First-principles data

crystal, symmetry, case, theory, remark, result
YNi3AlB, "P6/mmm, #191", "neutral Al_Y (next to 6 B, 12 Ni and 2 Y), 36-atom simulation cell", HSE06 hybrid DFT, -, electronic density of states near the Fermi level (within about 0.4 eV) 0.401 states/eV per atom
Ni9Al3C, "P4/mmm, #123", "Pb_Al (site 1 of 2), 8.33% Pb substitution", vdW-DF-cx, "doubtful: the average over energy may be far from the value at the Fermi level itself, and can even change the other way", electronic density of states near the Fermi level (within about 0.4 eV) 0.608 states/eV per atom
YRhGa, Pnma, "neutral Rh vacancy, 24-atom cell", HSE06 hybrid DFT, -, electronic density of states near the Fermi level (within about 0.4 eV) 0.448 states/eV per atom
TiGaAl, I41/amd, "Zr substituting for Ti, 1 in 8", DFT (PBEsol), -, electronic density of states near the Fermi level (within about 0.4 eV) 0.435 states/eV per atom
ZrTaSn2S8, "P2/m, #10", "neutral Vac_S (site 1 of 4), 24-atom simulation cell", SG4, -, electronic density of states near the Fermi level (within about 0.4 eV) 0.250 states/eV per atom
MgRu2Ge2, P4/mbm, "neutral Mg-on-Ge antisite, 30-atom cell", HSE06 hybrid DFT, -, electronic density of states near the Fermi level (within about 0.4 eV) 0.296 states/eV per atom
Ta6Zn7, R-3m, -, HISS, -, electronic density of states near the Fermi level (within about 0.4 eV) 0.332 states/eV per atom
La4RhGa3, "Pmm2, #25", -, HSE06 hybrid DFT, -, electronic density of states near the Fermi level (within about 0.4 eV) 0.738 states/eV per atom
SrHf3As4, "P6_3/mmc, #194", -, HISS, -, electronic density of states near the Fermi level (within about 0.4 eV) 0.272 states/eV per atom
ZrWN2, "P-6m2, #187", -, HSE06 hybrid DFT, -, electronic density of states near the Fermi level (within about 0.4 eV) 0.295 states/eV per atom
Mg2FeCo3, R-3m, "neutral Fe vacancy, 24-atom cell", r2SCAN+rVV10, -, electronic density of states near the Fermi level (within about 0.4 eV) 0.658 states/eV per atom; spin polarization P close to the Fermi level -49.79 %; total magnetic moment per cell 26.6 Bohr magnetons; maximum local spin moment 2.878 Bohr magnetons
V3Pt4Ni, "Pmmm, #47", "neutral Va_Pt (next to 4 Ni, 4 Pt and 4 V), 32-atom simulation cell", DFT (PBEsol), -, electronic density of states near the Fermi level (within about 0.4 eV) 1.071 states/eV per atom